BaCdSb2Yb (#36) | r2SCAN+rVV10 | theoretical band gap 0.00 eV
BNb2S MAX phase | DFT (r2SCAN) | theoretical band gap 0.00 eV
Cs2LaYS4 (R-3m) | DD-RSH-CAM with spin-orbit coupling | theoretical band gap 3.89 eV
niobium dioxide (#60) | DFT-PBEsol | theoretical band gap 0.00 eV [observed: NbO2 (I41/a): band gap 0.88 eV]